Calculated properties

- CoTa (P63/mmc, no. 194), (10-10) surface plane, 4.3 Å film: DFT-PBEsol net magnetic moment μ 0.36 μB per atom
- RuCo2Ni2Al5 (Amm2): DFT-HSE06 net magnetic moment μ 0.19 μB per atom
- PdCo2Sc3 (P4/mmm, no. 123), (110) surface plane, 4.4 Å film: DFT-PBEsol net magnetic moment μ 0.00 μB per atom
- RhIr2Fe (Pmm2, no. 25): rev-vdW-DF2 (remark: not the ground state) net magnetic moment μ 0.53 μB per atom